Calculated properties

With r2SCAN, we obtain for La2ZnPtO6 in C2/m an n-type DOS effective mass of 1.7 mₑ, a 300 K effective density of conduction-band states N_C of 5.4e+19 cm⁻³, an E_CB2 − E_CB1 of 1.17 eV, an effective mass of holes of 1.9 mₑ, a hole DOS effective mass of 1.9 mₑ and a VB effective density of states at room temperature of 6.7e+19 cm⁻³.
Calculations on NaSr2AlP3 in C2/m with r2SCAN yield an n-type DOS effective mass of 1.2 mₑ, a 300 K effective density of conduction-band states N_C of 3.5e+19 cm⁻³, an E_CB2 − E_CB1 of 0.84 eV, an effective mass of holes of 0.55 mₑ, a hole DOS effective mass of 1.1 mₑ and a VB effective density of states at room temperature of 2.8e+19 cm⁻³.
Calculations on CsYbCl3 in Pm-3m with r2SCAN+rVV10 yield an n-type DOS effective mass of 0.38 mₑ, a 300 K effective density of conduction-band states N_C of 5.8e+18 cm⁻³, an E_CB2 − E_CB1 of 0.14 eV, an effective mass of holes of 24 mₑ, a hole DOS effective mass of 33 mₑ and a VB effective density of states at room temperature of 4.7e+21 cm⁻³.
With r2SCAN, we obtain for Na2InPuF8 in Pmmm an n-type DOS effective mass of 6.3 mₑ, a 300 K effective density of conduction-band states N_C of 4e+20 cm⁻³, a splitting between the lowest CB and the next like-spin CB of 0.14 eV, an opposite-spin CB edge relative to the overall CB minimum of 0.15 eV, an effective mass of holes of 39 mₑ and a hole DOS effective mass of 18 mₑ.
Calculations on VBO4 in P-1 with r2SCAN yield an n-type DOS effective mass of 10 mₑ, a 300 K effective density of conduction-band states N_C of 8.3e+20 cm⁻³, an E_CB2 − E_CB1 of 0.03 eV, an effective mass of holes of 5.9 mₑ, a hole DOS effective mass of 5.2 mₑ and a VB effective density of states at room temperature of 3e+20 cm⁻³.
Calculations on Ba2CaCuCr2F14 in C2/c with r2SCAN+U yield an n-type DOS effective mass of 20 mₑ, a 300 K effective density of conduction-band states N_C of 2.3e+21 cm⁻³, a splitting between the lowest CB and the next like-spin CB of 0.00 eV, an opposite-spin CB edge relative to the overall CB minimum of 2.93 eV, a hole DOS effective mass of 13 mₑ and a VB effective density of states at room temperature of 1.2e+21 cm⁻³.
Calculations on Na4SiS4 in P-421c with r2SCAN yield an n-type DOS effective mass of 0.33 mₑ, a 300 K effective density of conduction-band states N_C of 4.7e+18 cm⁻³, an E_CB2 − E_CB1 of 0.22 eV, an effective mass of holes of 2.1 mₑ, a hole DOS effective mass of 3.3 mₑ and a VB effective density of states at room temperature of 1.5e+20 cm⁻³.
With r2SCAN+rVV10, we obtain for RbK2Au3P2 in R-3m an n-type DOS effective mass of 0.41 mₑ, a 300 K effective density of conduction-band states N_C of 6.5e+18 cm⁻³, an E_CB2 − E_CB1 of 0.53 eV, an effective mass of holes of 0.65 mₑ, a hole DOS effective mass of 1.7 mₑ and a VB effective density of states at room temperature of 5.4e+19 cm⁻³.
With r2SCAN, we obtain for Sc2TiO5 in Pnma an n-type DOS effective mass of 6.3 mₑ, a 300 K effective density of conduction-band states N_C of 3.9e+20 cm⁻³, an E_CB2 − E_CB1 of 0.00 eV, an effective mass of holes of 4.0 mₑ, a hole DOS effective mass of 6.0 mₑ and a VB effective density of states at room temperature of 3.7e+20 cm⁻³.
With r2SCAN+rVV10, we obtain for Rb2PbHgCl6 in R-3 an n-type DOS effective mass of 0.85 mₑ, a 300 K effective density of conduction-band states N_C of 2e+19 cm⁻³, an E_CB2 − E_CB1 of 2.57 eV, an effective mass of holes of 0.66 mₑ, a hole DOS effective mass of 1.8 mₑ and a VB effective density of states at room temperature of 6.3e+19 cm⁻³.
Calculations on CaBi2O5 in C2/c with r2SCAN yield an n-type DOS effective mass of 2.2 mₑ, a 300 K effective density of conduction-band states N_C of 8e+19 cm⁻³, an E_CB2 − E_CB1 of 0.05 eV, an effective mass of holes of 2.4 mₑ, a hole DOS effective mass of 2.7 mₑ and a VB effective density of states at room temperature of 1.1e+20 cm⁻³.
With r2SCAN, we obtain for Cs2Al(NO3)5 in P3121 an n-type DOS effective mass of 11 mₑ, a 300 K effective density of conduction-band states N_C of 9e+20 cm⁻³, an E_CB2 − E_CB1 of 0.00 eV, a hole DOS effective mass of 23 mₑ, a VB effective density of states at room temperature of 2.7e+21 cm⁻³ and an energy separation between the two highest valence bands of 0.00 eV.